Calculated properties

compound  symmetry  case  functional  result
PtAgCuZn  Pmm2  -  r2SCAN  density of states N(E) averaged over approximately EF ± 0.4 eV 0.292 states/eV per atom
Ge₇Si  R3  -  LDA  density of states N(E) averaged over approximately EF ± 0.4 eV 0.198 states/eV per atom
MoNbS2Se2  P-6m2  Cl substituting for Se, 25% Cl  r2SCAN  density of states N(E) averaged over approximately EF ± 0.4 eV 0.594 states/eV per atom
Mn₃MgC  Pm3̄m  -  LDA  density of states N(E) averaged over approximately EF ± 0.4 eV 1.005 states/eV per atom; spin polarization P close to the Fermi level -20.20 %; maximum spin magnetic moment on a single atom 1.499 μ_B
RuRh₂PtAl₄  P4mm  -  PBEsol  density of states N(E) averaged over approximately EF ± 0.4 eV 0.278 states/eV per atom
W₂GeSi₃  P2/m  neutral Ge-on-Si antisite (next to 1 Ge, 4 Si and 5 W), 24-atom cell  WC  density of states N(E) averaged over approximately EF ± 0.4 eV 0.163 states/eV per atom
HfZrN2  P-6m2  neutral O interstitial, 36-atom cell  PBEsol  density of states N(E) averaged over approximately EF ± 0.4 eV 0.248 states/eV per atom
In₃GaN₂As₂  Cmm2  -  PBE  density of states N(E) averaged over approximately EF ± 0.4 eV 0.175 states/eV per atom
AgAu₄CuSn₆  R3  -  optB88-vdW  density of states N(E) averaged over approximately EF ± 0.4 eV 0.368 states/eV per atom
AlVRe₂  F4̄3m  -  WC  density of states N(E) averaged over approximately EF ± 0.4 eV 0.899 states/eV per atom
Al₄HfZrC₅  Cm  -  AM05  density of states N(E) averaged over approximately EF ± 0.4 eV 0.158 states/eV per atom
TiOTe  P3m1  Fe substituting for Ti, 1 in 9  PBEsol  density of states N(E) averaged over approximately EF ± 0.4 eV 0.505 states/eV per atom; spin polarization P close to the Fermi level -12.70 %; net spin magnetization integrated over the cell 2.901 μ_B; maximum spin magnetic moment on a single atom 2.781 μ_B